Calculations on a substitutional Mo impurity at the In site next to a substitutional Ga impurity at the In site in bixbyite indium oxide in No. 206 (charge +2, spin 1/2, on the In site with 6 O at a mean 2.19 Å and the In site with 6 O at a mean 2.19 Å, about C1 symmetry, nucleus: Mo with 6 O at 1.82 to 2.21 Å, part of the defect and with the most spin) with DD-PBE0 on HSE06 geometries (remark: transition-metal guests' couplings missed their lab check; the orbital term is left out, and may be large) yield an isotropic ⁹⁵Mo hyperfine coupling a of 96.7 MHz and an axial ⁹⁵Mo hyperfine coupling b (A∥ = a + 2b) of 35.0 MHz.
With r2SCAN on HSE06 geometries, we obtain for a substitutional Mo impurity at the Sn site in cassiterite (tin dioxide) (charge 0, spin 1, about C2h symmetry, nucleus: Mo with 6 O at 2.01 to 2.06 Å, part of the defect and with the most spin) (remark: transition-metal guests' couplings missed their lab check; the orbital term is left out, and may be large) an isotropic ⁹⁵Mo hyperfine coupling a of 70.7 MHz and an axial ⁹⁵Mo hyperfine coupling b (A∥ = a + 2b) of -13.0 MHz.